vdW-DF3-opt1 gives InGaAlPTe3 (Cm) a mixing energy relative to Ga2AlPTe3 and In2AlPTe3 in the Cm structure of 0.379 meV per atom.